Calculated properties

crystal & space group & functional & result \\
\hline
ScZr4Se8 & R-3m & r²SCAN & reflectance (450 nm) 26 %; reflectance (550 nm) 41 %; reflectance (633 nm) 31 %; reflectance (650 nm) 30 % \\
CaNbF7 & P21/m & r²SCAN & elastic constant (C46) 1.8 GPa \\
Ir1 Rh5 Y6 & Cmmm, no. 65 & r²SCAN & wavelength (dip in reflectance) 480 nm; reflectance (dip in reflectance) 31 % \\
C13H12S2 & P21212 & r2SCAN+rVV10 & elastic constant (C11) 17.1 GPa; elastic constant (C12) 7.2 GPa; elastic constant (C13) 11.1 GPa; elastic constant (C22) 18.1 GPa; elastic constant (C23) 10.1 GPa; elastic constant (C33) 12.8 GPa \\